Sn diffusion via vacancies in hexagonal hafnium diboride (HfB2) (P6/mmm) (on the Hf sublattice, in a pair with one Hf vacancy) was studied in RPBE on r²SCAN geometries (remark: the same calculation in r2SCAN missed its lab check; may not be converged with the cell's size; an upper bound), where its Q at fixed vacancy concentration equals 4.85 eV. Be diffusion via vacancies in hexagonal vanadium nitride (VN) (P-6m2) (substituting for V, as a complex with a vacant V site) was studied in r2SCAN (remark: this method missed its lab check; a structure wasn't relaxed in its final electronic state), where its Q at fixed vacancy concentration equals 1.44 eV. Within r2SCAN, Cd migration by the vacancy mechanism in NbN (P-6m2) (on N's site, paired with a vacancy of N) (remark: this method missed its lab check; an upper bound; a structure wasn't relaxed in its final electronic state) is found to have a Q at fixed vacancy concentration of 2.33 eV. K diffusion via vacancies in cubic ScAl (Pm-3m) (on the Sc sublattice, in a pair with one Sc vacancy) was studied in PBEsol on r²SCAN geometries (remark: the same calculation in r2SCAN missed its lab check; the whole cell distorts, so it may depend on the cell's size; may not be converged with the cell's size; an upper bound), where its Q at fixed vacancy concentration equals 1.76 eV. Ir diffusion via vacancies in hexagonal tungsten carbide (WC) (P-6m2) (on the W sublattice, in a pair with one W vacancy) was studied in r2SCAN (remark: this method missed its lab check), where its Q at fixed vacancy concentration equals 3.64 eV. Within RPBE on r²SCAN geometries, Mg diffusion via vacancies in hexagonal pentatitanium trisilicide (Ti5Si3) (P63/mcm) (on the Ti sublattice, in a pair with one Ti vacancy) (remark: the same calculation in r2SCAN missed its lab check; a structure wasn't relaxed in its final electronic state) is found to have a Q at fixed vacancy concentration of 2.47 eV. Hf diffusion via vacancies in hexagonal Ti2AlC (P63/mmc) (on the Al sublattice, in a pair with one Al vacancy) was studied in r2SCAN (remark: this method missed its lab check; an upper bound), where its Q at fixed vacancy concentration equals 1.03 eV. Be diffusion via vacancies in trigonal Ni2Al3 (P-3m1) (on the Al sublattice, in a pair with one Al vacancy) was studied in PBEsol on r²SCAN geometries (remark: the same calculation in r2SCAN missed its lab check; an upper bound), where its Q at fixed vacancy concentration equals 0.94 eV. Sc migration by the vacancy mechanism in TaN (P-62m) (on Ta's site, paired with a vacancy of Ta) was studied in RPBE on r²SCAN geometries (remark: the same calculation in r2SCAN missed its lab check; may not be converged with the cell's size), where its Q at fixed vacancy concentration equals 3.99 eV. Within optB86b-vdW on r²SCAN geometries, Nb diffusion via vacancies in hexagonal tantalum disilicide (TaSi2) (P6222) (on the Ta sublattice, in a pair with one Ta vacancy) (remark: the same calculation in r2SCAN missed its lab check; an upper bound) is found to have a Q at fixed vacancy concentration of 5.37 eV. Within RPBE on r²SCAN geometries, Sb diffusion via vacancies in cubic RuTi (Pm-3m) (on the Ru sublattice, in a pair with one Ru vacancy) (remark: the same calculation in r2SCAN missed its lab check; a structure wasn't relaxed in its final electronic state; an upper bound) is found to have a Q at fixed vacancy concentration of 3.68 eV. Within RPBE on r²SCAN geometries, Cr diffusion via vacancies in cubic ruthenium monosilicide (RuSi) (Pm-3m) (on the Ru sublattice, in a pair with one Ru vacancy) (remark: the same calculation in r2SCAN missed its lab check; may not be converged with the cell's size; an upper bound; sensitive to the numerical settings) is found to have a Q at fixed vacancy concentration of 3.40 eV. Within r2SCAN, Bi diffusion via vacancies in cubic ruthenium aluminide (RuAl) (Pm-3m) (on the Al sublattice, in a pair with one Al vacancy) (remark: this method missed its lab check; a structure wasn't relaxed in its final electronic state; an upper bound; the vacancy wasn't relaxed in its final electronic state) is found to have a Q at fixed vacancy concentration of 3.03 eV. Within PBEsol on r²SCAN geometries, Y diffusion via vacancies in cubic nickel monoaluminide (NiAl) (Pm-3m) (on the Al sublattice, in a pair with one Al vacancy) (remark: the same calculation in r2SCAN missed its lab check) is found to have a Q at fixed vacancy concentration of 1.57 eV. Within r2SCAN, Na diffusion via vacancies in hexagonal molybdenum phosphide (MoP) (P-6m2) (on the Mo sublattice, in a pair with one Mo vacancy) (remark: this method missed its lab check; a structure wasn't relaxed in its final electronic state) is found to have a Q at fixed vacancy concentration of 3.71 eV. K migration by the vacancy mechanism in V2N (P-31m) (on V's site, paired with a vacancy of V) was studied in r2SCAN (remark: this method missed its lab check), where its Q at fixed vacancy concentration equals 1.67 eV. Within r2SCAN, Bi diffusion via vacancies in trigonal ditungsten carbide (W2C) (P-31m) (on the W sublattice, in a pair with one W vacancy) (remark: this method missed its lab check) is found to have a Q at fixed vacancy concentration of 1.86 eV. Within optB86b-vdW on r²SCAN geometries, Sc migration by the vacancy mechanism in Ti2AlN (P63/mmc) (on Al's site, paired with a vacancy of Al) (remark: the same calculation in r2SCAN missed its lab check; an upper bound) is found to have a Q at fixed vacancy concentration of 0.77 eV. Within RPBE on r²SCAN geometries, Zr diffusion via vacancies in hexagonal niobium disilicide (NbSi2) (P6222) (on the Nb sublattice, in a pair with one Nb vacancy) (remark: the same calculation in r2SCAN missed its lab check; an upper bound) is found to have a Q at fixed vacancy concentration of 4.53 eV. Within RPBE on r²SCAN geometries, Zr migration by the vacancy mechanism in Ta2C (P-3m1) (on Ta's site, paired with a vacancy of Ta) (remark: the same calculation in r2SCAN missed its lab check) is found to have a Q at fixed vacancy concentration of 3.11 eV. Rh diffusion via vacancies in hexagonal zirconium diboride (ZrB2) (P6/mmm) (on the Zr sublattice, in a pair with one Zr vacancy) was studied in PBEsol on r²SCAN geometries (remark: the same calculation in r2SCAN missed its lab check; may not be converged with the cell's size), where its Q at fixed vacancy concentration equals 4.38 eV. Within PBEsol on r²SCAN geometries, Cr migration by the vacancy mechanism in CoSi2 (Fm-3m) (on Co's site, paired with a vacancy of Co) (remark: the same calculation in r2SCAN missed its lab check; an upper bound) is found to have a Q at fixed vacancy concentration of 1.21 eV. Cd migration by the vacancy mechanism in OsAl (Pm-3m) (on Al's site, paired with a vacancy of Al) was studied in RPBE on r²SCAN geometries (remark: the same calculation in r2SCAN missed its lab check; an upper bound), where its Q at fixed vacancy concentration equals 3.01 eV.